First-principles data

Within HSE, Ni3Pd2GeSi3 (Amm2) is found to have a density of states within about 0.2 eV of the Fermi level of 0.250 states/eV per atom.
Within r²SCAN, the Zr_Ti defect (12-fold site) in Ti2As (P31m) (1 in 18) is found to have a substitution energy of 0.6 eV.
FeSbSe (P21/c) was studied in r2SCAN+rVV10, where its volume equals 18 Å³ per atom.
the RhNbBaAs2 (100) surface (I-4m2) (8.2 Å film) was studied in HSE, where its work function equals 3.9 eV.